Formula & Space group & Case & Method & Remark & Substitutional energy [eV] \\
\hline
Ca3AuAl3Ge2 & P31m & Tl substituting for Al, 1 in 9 & PET-MAD-S 1.6 (machine-learned potential) & - & 0.66 \\
D8m Mo$_5$Si$_3$ & - & Al$_{Si}$ center (next to 8 Mo and 2 Si), 1 in every 18 substituted & GGA-PBEsol & - & 0.77 \\
Mg$_2$Hf$_2$Pt$_3$ & R3m & Pb$_{Mg}$ center (13-fold site), 1 in every 8 substituted & r2SCAN-L & doubtful: it includes the strain energy of another functional's geometry & 1.59 \\
Sb$_2$AsS$_2$ & C2/m & Bi$_{As}$ center, 1 in every 6 substituted & rev-vdW-DF2 & doubtful: it includes the strain energy of another functional's geometry & 0.27 \\
In$_6$Ga & C2/m & Mg$_{In}$ center (next to 2 Ga and 10 In), 1 in every 24 substituted & PET-MAD-S 1.6 (machine-learned potential) & doubtful: it relaxed to a cell whose proportions differ from the given one's by over 8% & -0.22 \\
WPO$_5$ & C2/c & As$_{O}$ center (site 2 of 3), 1 in every 20 substituted & r²SCAN & - & 5.06 \\
TaNb2W4Mo & Pmmm & V substituting for Nb, 1 in 8 & PET-MAD-S 1.6 (machine-learned potential) & - & -0.09 \\
ZrNbSe$_2$Te$_2$ & P2/m & Sb$_{Te}$ center, 1 in every 8 substituted & LDA & doubtful: it includes the strain energy of another functional's geometry & 1.03 \\